First-principles data

Crystal	Symmetry	System	Theory	Remark	Result
Co3PtNi3	#176	(0001) surface, 10.2 Å thick layer	r²SCAN+rVV10	-	mean density of states in a window of roughly ±0.2 eV centred on EF 0.983 states/eV per atom; spin polarization near EF -67.68 %; maximum local spin moment 2.117 Bohr magnetons
tetragonal scheelite BiVO4	I41/a	Zr substituting for Bi, 1 in 4	GW (G₀W₀@r²SCAN)	-	calculated largest energy gap near the Fermi level 1.981 eV; calculated energy gap between occupied and unoccupied states 1.030 eV
CsRb4CuSb2	#166	-	r²SCAN	doubtful	reciprocal of the direction-averaged inverse hole effective mass 1.025 m_e
BaAu2GeSn	#129	neutral vacancy on the Ba sublattice, simulation box of 30 atoms	r²SCAN	-	mean radial shift ⟨Δr⟩ of the defect's first neighbours (negative if inward) -0.038 Å; largest displacement magnitude among host-lattice atoms 0.106 Å
Pb4Cd2S3Se3	#12	neutral interstitial Pb, simulation box of 36 atoms	HSE06	-	calculated largest energy gap near the Fermi level 0.627 eV; calculated energy gap between occupied and unoccupied states 0.000 eV
SrGa2Si2	#164	(11-20) surface, 4.2 Å thick layer	HSE06	-	E_vac − E_VBM 4.13 eV
Y5Cu4Al	#123	-	LDA	-	mean density of states in a window of roughly ±0.2 eV centred on EF 0.626 states/eV per atom
Hf2GeSb	#194	neutral Sb on the Ge site, 32-atom supercell, referenced to the pure elements	TM	doubtful: it includes the strain energy of another functional's geometry	energy of formation 0.47 eV
SrSnO3	#167	(11-20) surface, 8.6 Å thick layer	rigid-ion Morse (force field)	doubtful	E_surf 1.69 J m-2
PdNiCuIn2	#156	neutral interstitial Pd, simulation box of 30 atoms	r²SCAN+rVV10	-	mean density of states in a window of roughly ±0.4 eV centred on EF 0.413 states/eV per atom
Ag5Al3	#115	neutral interstitial B, simulation box of 32 atoms	PBEsol	-	mean density of states in a window of roughly ±0.4 eV centred on EF 0.291 states/eV per atom
Mn4PdNi5	#47	-	BEEF-vdW	-	magnetization M 1.81 μB/atom
Ag12AlSn3	#123	-	r²SCAN	-	formation energy from the elements 0.03 eV/atom
Ge4SeTe3	#6	-	r²SCAN	-	a 4.369 Å; length of lattice vector b 8.236 Å; lattice parameter c 6.025 Å
In4P3As	P3m1	-	PET-MAD-S 1.6 (machine-learned potential)	without LO-TO splitting	highest Γ-point phonon frequency 328 cm^-1
Mn5Fe2Ni3	#65	-	HSE06	-	mean density of states in a window of roughly ±0.2 eV centred on EF 0.135 states/eV per atom; spin polarization near EF 96.99 %; maximum local spin moment 3.886 Bohr magnetons
RuIr3Si2	Pmc21	Ni substituting for Si (10-fold site), 6.25% Ni	r²SCAN+SOC	-	mean density of states in a window of roughly ±0.4 eV centred on EF 0.548 states/eV per atom
Nb14MoIn	P4/mmm	-	HSEsol	-	mean density of states in a window of roughly ±0.4 eV centred on EF 0.860 states/eV per atom
Fe4Co3NiB4	#38	neutral vacancy on the Fe sublattice (site 2 of 3), simulation box of 36 atoms	r²SCAN	-	mean density of states in a window of roughly ±0.4 eV centred on EF 0.552 states/eV per atom; spin polarization near EF -52.14 %; total magnetic moment per cell 39.04 Bohr magnetons; maximum local spin moment 2.747 Bohr magnetons
Li2ZrO3	Cmmm	(100) surface, 8.4 Å film	HSEsol	-	E_vac − E_VBM 6.74 eV
In2PAs	#31	(100) surface, 10.6 Å thick layer	MS1	-	calculated min. direct gap 1.149 eV
MgH4O2Br2	C2/m	neutral Ar interstitial, 27-atom cell	PBEsol	-	calculated largest energy gap near the Fermi level 4.516 eV; calculated energy gap between occupied and unoccupied states 4.516 eV
Bi2Sb2STe5	-	nanosheet	r²SCAN	-	E_vac − E_VBM 5.26 eV
W2S3Se	#11	nanosheet, 1-layer slab	PET-MAD-S 1.6+D3(BJ) (machine-learned potential)	-	formation energy from the elements -0.83 eV/atom